* pristine CoSi2(111) terminated by a complete Si–Co–Si triple layer, surface Si atom (bonded to 3 Co and Si, and to Ni of the adsorbate; 0.1 Å above the adsorbate-free surface's top heavy atom) beside intact adsorbed NiCp2, adsorbate coverage of 0.91 per nm²: RPBE ΔSCF on r2SCAN+rVV10 geometries (remark: its lab check passed, but had no case like this; partly dissociated, with a bond stretched by over 18%) binding energy of the Si 2p3/2 photoemission line (zero at the Fermi level, calibrated using one measured line) 99.00 eV, Si 2p3/2 core-level shift with respect to the substrate line -0.50 eV
* bare C54-TiSi2(001), surface Si atom (bonded to 3 Si and 4 Ti, and to O of the adsorbate; level with the adsorbate-free surface's top heavy atom) beside intact adsorbed SO2, coverage 0.64 per nm²: r2SCAN ΔSCF on r2SCAN+rVV10 geometries (remark: its lab check passed, but had no case like this; the thin slab distorts; the surface is metastable, as it has a lower form; at best metastable, as a reacted form is lower) binding energy of the Si 2p3/2 photoemission line (zero at the Fermi level, calibrated using one measured line) 99.79 eV, Si 2p3/2 core-level shift with respect to the substrate line 0.81 eV, Si 2p3/2 BE shift from the substrate line (initial-state part only) 0.82 eV, final-state component of the Si 2p3/2 CLS (referenced to the substrate line) -0.01 eV
* bare (0001)-oriented β-Si3N4 surface, Si atom (bonded to 3 H and N) of intact adsorbed SiH3(NiPr2), adsorbate coverage of 0.67 per nm²: HSE06 ΔSCF on r2SCAN+rVV10 geometries (remark: its lab check passed, but had no case like this; the surface is metastable, as it has a lower form; at best metastable, as a reacted form is lower) Si 2p3/2 binding energy (referenced to the vacuum level of the adsorbate-free surface, calibrated to one measured line) 107.74 eV, Si 2p3/2 core-level shift with respect to the substrate line 0.93 eV
* Ru(0001), with a quarter layer of O in hcp hollows (2×2), Si atom (in a molecule with no bond to the surface; bonded to O and 3 C) of intact adsorbed SiMe3(OEt), coverage 0.99 per nm²: RPBE ΔSCF on r2SCAN+rVV10 geometries (remark: its lab check passed, but had no case like this; the hole is probably overscreened in this small cell) binding energy of the Si 2p3/2 photoemission line (zero at the Fermi level, calibrated using one measured line) 100.90 eV
* H-terminated Si(100)-(2×1) (one H per dimer atom), surface Si atom (bonded to 3 Si, and to Mn of the adsorbate; 0.1 Å above the adsorbate-free surface's top heavy atom) beside the adsorbed product of the step Si-H* + Mn(EtCp)2 → Si-Mn(EtCp)* + EtCpH, adsorbate coverage of 0.85 per nm²: r2SCAN ΔSCF on r2SCAN+rVV10 geometries (remark: its lab check passed, but had no case like this; the product may have lower forms) Si 2p3/2 binding energy (referenced to the vacuum level of the adsorbate-free surface, calibrated to one measured line) 103.56 eV, Si 2p3/2 core-level shift with respect to the substrate line -0.29 eV, Si 2p3/2 BE shift from the substrate line (initial-state part only) -0.36 eV, final-state component of the Si 2p3/2 CLS (referenced to the substrate line) 0.07 eV
* Si0.5Ge0.5(100)-(2×1), with one H on each dimer atom, Si atom (in Cl5Si2; bonded to 2 Cl and Si, and to Si of the surface) of the adsorbed product of the step Si-H* + Si2Cl6 → Si-Si(SiCl3)Cl2* + HCl (SiCl3 = trichlorosilyl), coverage 0.82 per nm²: HSE06 ΔSCF on r2SCAN+rVV10 geometries (remark: its lab check passed, but had no case like this; one random arrangement of the alloy; the product may have lower forms) Si 2p3/2 binding energy (referenced to the vacuum level of the adsorbate-free surface, calibrated to one measured line) 106.35 eV, Si 2p3/2 core-level shift with respect to the substrate line 2.35 eV
* OH-terminated amorphous SiO2 (4.1 OH nm⁻²), surface Si atom (bonded to 3 O, and to O of the adsorbate; 1.7 Å below the adsorbate-free surface's top heavy atom) beside intact adsorbed OH, adsorbate coverage of 0.69 per nm²: HSE06 ΔSCF on r2SCAN+rVV10 geometries (remark: its lab check passed, but had no case like this; one small patch, and a learned potential made the glass; the surface is metastable, as it has a lower form; a bond of the surface opens) Si 2p3/2 binding energy (referenced to the vacuum level of the adsorbate-free surface, calibrated to one measured line) 108.34 eV, Si 2p3/2 core-level shift with respect to the substrate line -0.57 eV
* fluorine-terminated m-HfO2(001) with a bridging F density of 7.6 nm⁻², Si atom (bonded to 2 N and 2 C) of intact adsorbed SiMe2(NMe2)2, adsorbate coverage of 0.95 per nm²: HSE06 ΔSCF on r2SCAN+rVV10 geometries (remark: its lab check passed, but had no case like this; one of several forms of this termination; the surface is metastable, as it has a lower form) Si 2p3/2 binding energy (referenced to the vacuum level of the adsorbate-free surface, calibrated to one measured line) 106.73 eV
* TiN(100) (clean surface), Si atom (in Cl2Si; bonded to 2 Cl, and to N and Ti of the surface) of the adsorbed product of the step SiCl3* → SiCl2* + Cl* (earlier: Si2Cl6 dissociates at its bond to SiCl3; SiCl3 = trichlorosilyl), adsorbate coverage of 0.86 per nm²: PBEsol ΔSCF on r2SCAN+rVV10 geometries (remark: its lab check passed, but had no case like this; the program warned about the relaxation's electronic state; the product may have lower forms) binding energy of the Si 2p3/2 photoemission line (zero at the Fermi level, calibrated using one measured line) 101.10 eV
* bare (010) surface of NiSi (space group Pnma, b < a and b < c), surface Si atom (bonded to 6 Ni, and to Hf of the adsorbate; 1.4 Å below the adsorbate-free surface's top heavy atom) beside reacted HfI4 (split into HfI2 (on Ni and Si), I (on Ni) and I (on Si)), adsorbate coverage of 0.89 per nm²: PBEsol ΔSCF on r2SCAN+rVV10 geometries (remark: its lab check passed, but had no case like this; the thin slab distorts; the surface is metastable, as it has a lower form; other products may be lower) binding energy of the Si 2p3/2 photoemission line (zero at the Fermi level, calibrated using one measured line) 99.70 eV, Si 2p3/2 core-level shift with respect to the substrate line -0.06 eV
* GaN(10-10) (clean surface), Si atom (bonded to 3 H and N) of intact adsorbed SiH3(NiPr2), adsorbate coverage of 1.01 per nm²: PBEsol ΔSCF on r2SCAN+rVV10 geometries (remark: its lab check passed, but had no case like this; at best metastable, as a reacted form is lower) Si 2p3/2 binding energy (referenced to the vacuum level of the adsorbate-free surface, calibrated to one measured line) 106.53 eV